GGA-PBE predicts that CsBaSb4 in Pm (-1% biaxial strain in the (100) plane) has a density of electronic states g(E) within roughly 0.2 eV on either side of the Fermi level of 0.287 states/eV per atom, an elastic strain energy of 0.827 meV per atom and an average in-plane stress (tensile positive) of -0.339 GPa.
PBEsol+SOC gives Mo1 Ni6 Ta1 in #187 (2.5 GPa) a density of electronic states g(E) within roughly 0.2 eV on either side of the Fermi level of 0.679 states/eV per atom.